First-principles data

At the r2SCAN+rVV10 level, the reaction O-H* + HfCl4 → O-HfCl3* + HCl (first ligand exchange) on amorphous Al₂O₃ with 7.2 OH/nm² (lateral cell area of 1.11 nm²) (remark: one patch of a glass that a learned potential made; other bonds change too) shows a ZPE contribution to the adsorption energy of the precursor state before reaction of 0.02 eV and a zero-point correction to ΔE_rxn, from the separated reactants to the separated products of -0.15 eV.